DFT results

With PBEsol (partly with r2SCAN force constants) + T-matrix and Boltzmann transport, we obtain for Pt on C's site in C [Fd-3m] (charge -1, 3 unpaired electrons, no free-carrier scattering) (remark: the same calculation in r2SCAN missed its lab check on dopants that give free carriers; leaves out scattering by the defect's spin or reorientation; from a small supercell, whose images affect the defect strongly) a defect concentration at which κ_latt(300 K) is 10% below its defect-free value of 1.3e+18 cm⁻³ and a defect concentration at which κ_latt(300 K) is 50% below its defect-free value of 1.8e+19 cm⁻³.